Computed values

formula, symmetry, system, functional, remark, (0/-1) thermodynamic transition level below the conduction band edge [eV]
ordered Ge₀.₂₅Si₀.₇₅, #115, "Ag(Ge) center, ordered alloy", DD-RSH-CAM, less sure for a partly filled d or f shell; this method missed its lab check, 0.29